DFT results

## B2 RhAl (Pm-3m), -2% biaxial strain in the (110) plane
r2SCAN results
lowest ω_opt(Γ) (< 0 if imaginary): 280.0 cm-1

## rhombohedral LaCuO3, -1.5% biaxial strain in the (10-10) plane
PET-OMAD-S (machine-learned potential) results
lowest ω_opt(Γ) (< 0 if imaginary): 90.00 cm-1

## hexagonal Cu1 Ge1 Y1 (P6_3mc), on the lattice of CuYSn
PBEsol results
lowest ω_opt(Γ) (< 0 if imaginary): 79.03 cm-1

## rhombohedral Bi3 In1 Se3 Te3 (R3m)
r2SCAN+D3(BJ) results
lowest ω_opt(Γ) (< 0 if imaginary): 15.69 cm-1